First-principles data

According to optB88-vdW, Cu2HgSiO4 (space group Pmn21) (ε = -2.25% along [010], all other strain components zero) has an elastic strain energy of 2.157 meV per atom and a σ (uniaxial, tension positive) of -2.436 GPa.